{"formula": "a Si dangling bond (backed by three O) with P in place of the Si near the interface of SiO2 on the polar faces of 4H-SiC", "case": "4.6 Å into the amorphous SiO2 from interface 1, the Si face, (0001), of 4H-SiC against SiO2", "xc": "r2SCAN", "remark": "one site in one model; one charge is only metastable; the same calculation in HSE06 missed its lab check", "Et − Ev (+1/0), 4H-SiC [eV]": -0.57}